HSE06@PBE gives Ge2SnTe3 (Cm) a computed width of the largest electronic gap close to E_F of 0.761 eV and a computed HOMO-LUMO gap of 0.761 eV.

DFT-LDA predicts that an atomically thin sheet of Mo3Se4 (R-3m) (2 layers) has a work function of 4.98 eV.